Simulation summary

| Formula | Space group | Theory | Result |
|---|---|---|---|
| Au1 La2 Pd3 Sn2 | P3m1 | r2SCAN | Im ε$_{inter}$ at ħω = 3 eV 10; Im ε$_{inter}$ at ħω = 5 eV 9.1 |
| Pt2Ga3 | P-3m1 | r2SCAN | Im ε$_{inter}$ at ħω = 3 eV 16; Im ε$_{inter}$ at ħω = 5 eV 7.6 |
| Br2 Co1 O2 Sr2 | I4/mmm | r2SCAN+U+rVV10 | second-order elastic constant C$_{11}$ 139 GPa; second-order elastic constant C$_{12}$ 73.6 GPa; second-order elastic constant C$_{13}$ 28.1 GPa; second-order elastic constant C$_{33}$ 40.2 GPa; second-order elastic constant C$_{44}$ 30.4 GPa; second-order elastic constant C$_{66}$ 73.4 GPa |
| B4 Ca1 Ru1 | Pbam | r2SCAN | unscreened Drude plasma energy 2.86 eV; unscreened plasma energy (minimum over polarisation directions) 1.73 eV; lowest volume plasmon energy E$_{p}$ 19.27 eV; solar energy absorption of an opaque layer 54 %; visible light transmittance of a 10 nm film 31 %; width of the hyperbolic frequency range 0.10 eV |
| Chevrel phase CaMo$_{6}$Se$_{8}$ | - | r2SCAN | Im ε$_{inter}$ at ħω = 3 eV 13; Im ε$_{inter}$ at ħω = 5 eV 13 |
| Li2Fe4O3F8 | P-1 | r2SCAN+U | valence-band separation E$_{v1}$ − E$_{v2}$ within the VBM spin channel 0.12 eV |
| Au1 Ca1 Ga5 | P4/mmm | r2SCAN | V/N 19.4 Å^3/atom |
| C$_{18}$H$_{8}$Cl$_{2}$CuI$_{2}$N$_{2}$O$_{2}$ | P2$_{1}$/c | r2SCAN+rVV10 | magnitude of C$_{Q}$(Cl) 69.7 MHz; position of the highest-frequency peak in the chlorine NQR spectrum 34.9 MHz |